According to r2SCAN, AlV2O4 (Pmma) has an enthalpy of formation of -2.80 eV per atom.
At the r2SCAN level, cubic GaPd2Ca (Fm-3m) shows an enthalpy of formation of -0.61 eV per atom.
According to r2SCAN, Li7Sr4CuSi4O16 (P2) has an enthalpy of formation of -2.79 eV per atom.
At the r2SCAN+rVV10 level, tetragonal ZnNaSbSe4 (I-4) shows an enthalpy of formation of -0.56 eV per atom.
According to r2SCAN, orthorhombic La3GeSe2 (Immm) has an enthalpy of formation of -1.92 eV per atom.
According to r2SCAN+rVV10, orthorhombic GaOF (Pmmn) has an enthalpy of formation of -2.44 eV per atom.
According to r2SCAN+rVV10, tetragonal Sb2P3N7 (P-421m) has an enthalpy of formation of -0.21 eV per atom.
At the r2SCAN level, hcp Re (P63/mmc) shows an enthalpy of formation of 0.00 eV per atom.